First-principles data

Rh^h-stacked bilayer MoSe2 (AbA AbA), 0.5 GPa out-of-plane compression, bottom-to-top site notation, anions capitalized by optB86b-vdW (remark: not checked against measurements; sensitive to the choice of valence shells) -> total energy (enthalpy under pressure) referenced to AbA BcB stacking 92.54 meV per unit cell, interlayer spacing d (between the facing atomic planes) 3.712 Å
zinc-blende SiGe (#216), complex formed by a vacant silicon site and hydrogen in an interstitial position, an ordered alloy, charge 0, spin 1/2, about Cs symmetry, nucleus: Ge with 3 Si at 2.40 to 2.50 Å and 1 H at 2.75 Å, 3.71 Å from the atom with the most spin, mean of 2 alike by r²SCAN on HSE06 geometries (remark: rough, as it's sensitive to the k-mesh; the isotropic part lacks core polarization) -> ⁷³Ge isotropic HF parameter a -23.9 MHz, uniaxial part (A∥ − A_iso)/2 of the Ge-73 hyperfine tensor -1.34 MHz
the aqueous cleavage of the Si-O bond of SiF3-OSO2OH (a cluster model of SiO2 in sulfuric acid) by H3PO4, 3 further explicit waters, etchant at 1 mol/L, associative path by ωB97M-V/C-PCM//B3LYP-D4 (remark: this method missed its lab check; the change with temperature is unreliable) -> log10 of the per-bond transition state theory rate in s⁻¹ at 80 °C in 1 M etchant 7.2, log10 of the per-bond transition state theory rate in s⁻¹ at 160 °C in 1 M etchant 8.4
InAs (F-43m) with Zn on 3.12% of the In sites (5.6×10²⁰ cm⁻³), periodic array of neutral dopants, at the undoped r2SCAN+rVV10 lattice, no spin-orbit coupling by HSE06 on r²SCAN geometries (remark: not checked against measurements) -> root-mean-square matrix element for hole scattering by dopants, multiplied by the cell volume, at wavevector transfer 0.52 Å⁻¹ and 0.24 eV from the band edge 27 eV Å³
am-Al2O3 with a surface F concentration of 7.2 at./nm², surface F atom (bonded to Al, and to Al of the adsorbate; 0.4 Å above the adsorbate-free surface's top heavy atom) beside intact adsorbed AlEt3, surface coverage 0.90 nm⁻² by r²SCAN ΔSCF on r²SCAN+rVV10 geometries (remark: its lab check passed, but had no case like this; one small patch, and a learned potential made the glass; the surface is metastable, as it has a lower form; partly dissociated, with a bond stretched by over 18%; a bond of the surface opens) -> F 1s XPS peak position on a binding-energy scale zeroed at the adsorbate-free surface's vacuum level and calibrated with one measured line 693.71 eV
gas-phase reaction BMe2Et → BMe2 + Et by PBE0-D3(BJ) -> r(B-C), leaving ligand, reactant geometry 1.571 Å, total Wiberg-Mayer bond order to the dissociating ligand 1.01, relaxed force constant of the cleaved bond, before cleavage 361 N/m, atoms-in-molecules (AIM) charge on the leaving ligand in the reactant -0.66 e, electronic dissociation energy to unrelaxed fragments 468 kJ/mol
gaseous In(NMe2)2⁻, singlet, anion of: bis(dimethylamido)indium by ωB97X-D3(BJ) -> net atomic charge of indium in the Hirshfeld scheme 0.00 e, net charge on each dimethylamido ligand from Hirshfeld population analysis -0.50 e
(2×1) reconstruction of clean Si(001), band of the bend of SiH bonded to three Si (2 modes per cell) at the reacting site after the step Si2H6(g) → Si2H5* + H* (at the two atoms of one dimer (bare Si and bare Si)), supercell cross-section 2.4 nm² by DFT (PBEsol) (remark: the product may have lower forms) -> mean harmonic wavenumber weighted by IR intensity 581 cm^-1
orthorhombic Si2 Ti1 (#70), dissolved Li, chemical-potential range limited by precipitation of the pure elements or by vacancies forming spontaneously, without other compounds as competing phases by RPBE on r²SCAN geometries (remark: the same calculation in r2SCAN missed its lab check) -> activation energy for Si-vacancy-mediated diffusion at equilibrium under Ti-rich conditions, referenced to the most stable site 2.16 eV, equilibrium activation energy for diffusion by the Si vacancy mechanism, relative to its most stable site (Si-rich limit) 3.31 eV
In3AlAs4 (P-43m), interstitial Ru, an ordered alloy by r²SCAN+rVV10 with HSE06 band edges (remark: a lower state may be missing; spin-orbit coupling matters here, and is left out; less sure for a partly filled d or f shell) -> trap level Et − Ev (+2/+1) 0.38 eV, trap depth Ec − Et (+2/+1) 0.66 eV, trap level Et − Ev (+1/0) 0.68 eV, trap depth Ec − Et (+1/0) 0.36 eV
tetragonal (P42/nmc) HfO2 with Zr on 50% of the cation sites, with the dopants filling adjacent cation planes in turn, normal to the polar phase's a axis, stress-free, Hf16Zr16O64 cell by HSE06 hybrid DFT (remark: the same calculation in r2SCAN+rVV10 missed its lab check; functionals disagree widely) -> one third of the trace of the static dielectric tensor at fixed strain 69.4, lowest principal low-frequency permittivity at constant strain, electronic plus ionic 17.7, second-largest principal static permittivity at constant strain 93.1, maximum principal static dielectric constant, strain-clamped 97.4
polar orthorhombic (Pca21) HfO2 with Mg on 3.12% of the cation sites and compensating vacancies on 1.56% of the O sites, (001) film at -3% biaxial strain, one quasi-random Hf31MgO63 cell, single domain, axis 1 the long one and 3 along the polarization as counted from fluorite by r2SCAN meta-GGA (remark: not checked against measurements) -> effective d33 of a film clamped by its substrate, along the film normal -0.28 pm/V